Calculated properties

In2HfSe4 [P3m1] by HSE06 hybrid DFT → calculated lowest direct bandgap 2.15 eV
cubic Rb2PbBr6 [#225] by r2SCAN+rVV10 → crystal density 4.65 g/cm3, formation energy ΔEcp relative to the most competing phases 32 meV atom⁻¹, cohesive energy Ec 2.77 eV atom⁻¹